Computed values

formula & space group & case & theory & remark & substitution energy E$_{sub}$ [eV] \\
\hline
InGa$_5$AlAs$_7$ & Cm & arsenic-site selenium (site 7 of 7), 1/21 substitution & r2SCAN & doubtful & 0.67 \\